Calculated properties

Within r2SCAN+rVV10, the (010) surface of CuTiSn2S5 (space group Cmc21) (ending in S over S and Cu) is found to have a surface energy σ of 0.4 J/m². The (0001) surface of corundum-type V2O3 (space group R-3c) (ending in V over 3 O) was studied in DFT (r2SCAN), where its surface energy σ equals 1.6 J/m². Within DFT (r2SCAN), the (201) surface of Sc4S3 (space group Cmmm) (ending in Sc4S3 over Sc4S3) is found to have a surface energy σ of 0.7 J/m². Within DFT (r2SCAN), the (021) surface of monoclinic W2ErKO8 (terminated by O (out of 3 O) over O, K, 2 O (out of 3 O) and W2O) is found to have a surface energy σ of 0.9 J/m². Within DFT (r2SCAN), the (10-11) surface of Mg17Ba2 (space group R-3m, No. 166) (terminated by a half layer of Mg over BaMg2) is found to have a surface energy σ of 0.7 J/m². Within DFT (r2SCAN), the (10-14) surface of Sc2AsSe (space group R-3m, No. 166) (terminated by Sc2AsSe over Sc2AsSe) is found to have a surface energy σ of 0.6 J/m². Within r2SCAN+rVV10, the (201) surface of C12H22CaO14 (space group C2, No. 5) (terminated by H (out of HO) over O, HO (out of H3O), H2C2, 2 H (out of H3O), HC2, O (out of HO) and O) is found to have a surface energy σ of 0.4 J/m². The (0001) surface of Pt2Se3 (space group R-3m, No. 166) (terminated by Se over Pt, Se and Se) was studied in r2SCAN+rVV10, where its surface energy σ equals 0.2 J/m². The (101) surface of Ni2BaP2 (space group I4/mmm, No. 139) (terminated by P over Ni) was studied in DFT (r2SCAN), where its surface energy σ equals 0.8 J/m². Within DFT (r2SCAN), the (101) surface of eta-Ta2N3 (space group Pnma) (ending in N over N and N) is found to have a surface energy σ of 1.9 J/m². Within DFT (r2SCAN), the (10-14) surface of BaMo2(PO4)3 (space group R-3c) (ending in 2 O over Mo) is found to have a surface energy σ of 0.9 J/m². The (100) surface of C5H9Cl5MoNO2 (space group P2_1, No. 4) (terminated by H over H, a half layer of H, 2 C, a half layer of H, OH and Cl) was studied in r2SCAN+rVV10, where its surface energy σ equals 0.2 J/m². Within DFT (r2SCAN), the (11-20) surface of RhCoCa3O6 (space group R-3c, No. 167) (terminated by 2 Ca over 2 O) is found to have a surface energy σ of 1.0 J/m². Within r2SCAN+rVV10, the (10-10) surface of Sc2BiSb (space group P63/mmc) (ending in Bi (out of Sc2Bi) over 2 Sc (out of Sc2Bi) and 2 Sb) is found to have a surface energy σ of 1.0 J/m². The (100) surface of orthorhombic Mo3Y2O12 (space group Pbcn, No. 60) (terminated by O over O and MoO) was studied in DFT (r2SCAN), where its surface energy σ equals 0.4 J/m². Within DFT (r2SCAN), the (010) surface of Al3Pt5 (space group Pbam, No. 55) (terminated by Pt over Al) is found to have a surface energy σ of 1.8 J/m². Within DFT (r2SCAN), the (001) surface of IrSrO4 (space group Pbcm, No. 57) (terminated by a half layer of IrO over O) is found to have a surface energy σ of 0.8 J/m². Within DFT (r2SCAN), the (010) surface of CuSi2P3 (space group Cc, No. 9) (terminated by CuSiP2 over Si2P2) is found to have a surface energy σ of 0.9 J/m². Within DFT (r2SCAN), the (110) surface of ReThB4 (space group Cmmm, No. 65) (terminated by 2 B over Th) is found to have a surface energy σ of 2.4 J/m². The (001) surface of FeSi2 (space group P4/mmm, No. 123) (terminated by Si over Fe) was studied in DFT (r2SCAN), where its surface energy σ equals 2.3 J/m². Within DFT (r2SCAN), the (100) surface of Heusler SnPt2Sc (terminated by a half layer of Pt over ScSn) is found to have a surface energy σ of 1.3 J/m². The (20-1) surface of AlWO4 (space group C2/m) (ending in O over O and Al) was studied in r2SCAN+U, where its surface energy σ equals 1.2 J/m². Within DFT (r2SCAN), the (100) surface of Fe5O8 (space group C2/m) (ending in Fe over 2 O) is found to have a surface energy σ of 1.0 J/m². Within r2SCAN+rVV10, the (114) surface of In3AgP2Te2 (space group P-4m2, No. 115) (terminated by In over PTe) is found to have a surface energy σ of 0.6 J/m².